Computed values

At the DFT-r2SCAN level, ordered CaMg0.25Zn0.75 (space group R-3m, rhombohedral) shows a mean Bader basin volume (Ca) of 16.2 Å³, a mean Bader basin volume (Mg) of 30.4 Å³ and a mean Bader basin volume (Zn) of 37.5 Å³.
At the r2SCAN+rVV10 level, ordered SnSe1.5S0.5 (space group Pmn2_1, orthorhombic) shows a hole mass (along a) of 0.58 m_e, a hole mass (along c) of 2.0 m_e and a hole mass (along b) of 3.1 m_e.
At the DFT-r2SCAN level, YAgHg2F8 (space group I422) shows an electron density of states mass of 0.52 m_e, an effective density of conduction states at 300 K of 9.3e+18 per cm³, a distance to the next conduction band of 2.68 eV, a hole mass of 14 m_e, a hole density of states mass of 14 m_e and an effective density of valence states at 300 K of 1.3e+21 per cm³.
At the DFT-HSE06 level, yttrium pyrogermanate (space group C2/m, monoclinic) shows a calculated band gap of 5.90 eV.
According to DFT-r2SCAN, Cu3AuSn (space group P2_13, cubic) has a field gradient Vzz (Cu) of -1.30 ×10²¹ V/m², a field gradient's asymmetry (Cu) of 0.64, a quadrupole coupling size (Cu) of 6.89 MHz, a highest NQR line (Cu) of 3.67 MHz, a field gradient Vzz (Sn) of 8.04 ×10²¹ V/m² and a field gradient's asymmetry (Sn) of 0.00.
At the r2SCAN+rVV10 level, C14H14Br2NbO4 (space group C2/c, monoclinic) shows a net moment of 0.00 μB per atom.
According to r2SCAN+rVV10 shifted to the HSE06 gap, LiCu5Br12 (space group C2/m, monoclinic) has a calculated onset above band gap of 0.05 eV, an onset of direct absorption at 10 per μm of 0.62 eV, a direct absorption at 589 nm of 20 per μm and an efficiency of an ideal solar cell 0.5 μm thick by direct absorption of 16.6 %.
At the DFT-r2SCAN level, Ca5InSn4 (space group P4/mmm) shows a wavelength (dip in reflectance) of 480 nm and a reflectance (dip in reflectance) of 40 %.
According to DFT-r2SCAN, Rh2RuIrSe8 (space group P2/m, monoclinic) has an electrons per atom (filled shells, Rh 4d) of 8.1, a band centre from the Fermi level (filled shells, Rh 4d) of -3.40 eV, an electrons per atom (filled shells, Ru 4d) of 7.1, a band centre from the Fermi level (filled shells, Ru 4d) of -2.96 eV, an electrons per atom (filled shells, Ir 5d) of 7.7 and a band centre from the Fermi level (filled shells, Ir 5d) of -3.84 eV.
According to DFT-r2SCAN, Hf2Rh3Pd3 (space group Pmmm, orthorhombic) has a site moments (Hf) of -0.03 μB.
At the r2SCAN shifted to the HSE06 gap level, FrSeF6 (space group R-3m) shows a refractive index at long wavelengths of 1.56, an electronic permittivity of 2.45, a refractive index at 589 nm of 1.43, a birefringence at long wavelengths of 0.020, a birefringence at 589 nm of 0.122 and an onset of direct absorption at 1 per μm of 1.91 eV.
According to DFT-HSE06, Mg2ScCl6 (space group P-1) has a sizes of the largest moments within atomic spheres (Sc) of 0.58 μB.
At the DFT-r2SCAN level, the Mössbauer hyperfine parameters of 99Ru in Zr3RuB7 (space group Cmcm, orthorhombic) shows an isomer shift against Ru metal (Ru) of -0.21 mm/s, a quadrupole coupling (Ru) of -0.14 mm/s, a field gradient Vzz (Ru) of -1.83 ×10²¹ V/m² and a field gradient's asymmetry (Ru) of 0.28.
According to r2SCAN+U, TlPuSn2Br8 (space group P-1, triclinic) has an electrons per atom (filled shells, Tl 6s) of 2.0, a band centre from the valence band top (filled shells, Tl 6s) of -3.69 eV, an electrons per atom (filled shells, Tl 6p) of 0.8, an electrons per atom (filled shells, Pu 6d) of 1.8, an electrons per atom (filled shells, Pu 5f) of 5.2 and a band centre from the valence band top (filled shells, Pu 5f) of -0.83 eV.
According to DFT-r2SCAN, Nb3PTe3 (space group P63/m) has a mean interband ε2 from 800 to 2500 nm of 27.
At the DFT-r2SCAN level, Y3GaO (space group Cmcm, orthorhombic) shows a quadrupole coupling size (O) of 0.710 MHz and a highest NQR line (O) of 0.212 MHz.
According to DFT-r2SCAN, Sr2RhAu3Sn4 (space group P-4m2) has a states at the Fermi level per eV per atom of its element (Sr 4d) of 0.44, a states at the Fermi level per eV per atom of its element (Rh 4d) of 0.94, a states at the Fermi level per eV per atom of its element (Au 5d) of 0.12, a states at the Fermi level per eV per atom of its element (Sn 5s) of 0.085 and a states at the Fermi level per eV per atom of its element (Sn 5p) of 0.50.
At the DFT-r2SCAN level, bismuth phosphate (space group Pmn2_1, orthorhombic) shows an electrons per atom (filled shells, Bi 6s) of 1.9, a band centre from the valence band top (filled shells, Bi 6s) of -8.26 eV, an electrons per atom (filled shells, Bi 6p) of 1.2, a band centre from the valence band top (filled shells, Bi 6p) of -4.60 eV, an electrons per atom (filled shells, P 3p) of 1.0 and a band centre from the valence band top (filled shells, P 3p) of -5.36 eV.
According to DFT-r2SCAN, Ti2PdCuGa2 (space group P-6m2, hexagonal) has a shear modulus of 70.8 GPa, a Young's modulus of 182 GPa, a Poisson ratio of 0.29, a density of 7.51 g/cm³, a hydrostatic bulk modulus of 140 GPa and a universal anisotropy index of 0.23.
According to DFT-HSE06, FrSr2Ta3O10 (space group P4/mmm) has a calculated band gap of 3.46 eV.
At the DFT-r2SCAN level, Sr3Au4Ge4 (space group Immm, orthorhombic) shows a mean interband ε2 from 800 to 2500 nm of 27.
According to DFT-r2SCAN, SrNiAl4Si2 (space group P4/mmm, tetragonal) has a colour CIELAB (L*) of 77, a colour CIELAB (a*) of -1, a colour CIELAB (b*) of -2 and a colour CIELAB (C*) of 2.
According to r2SCAN+rVV10, K2YbCuCl6 (space group Fm-3m, cubic) has a mean Bader charge (K) of 0.90 e, a mean Bader charge (Yb) of 1.89 e, a mean Bader charge (Cu) of 0.88 e and a mean Bader charge (Cl) of -0.76 e.
According to DFT-r2SCAN, Ba10YBi9O30 (space group P-1, triclinic) has an electrons per atom (filled shells, Bi 6p) of 1.2, a band centre from the valence band top (filled shells, Bi 6p) of -4.78 eV, an electrons per atom (filled shells, O 2p) of 5.1 and a band centre from the valence band top (filled shells, O 2p) of -2.82 eV.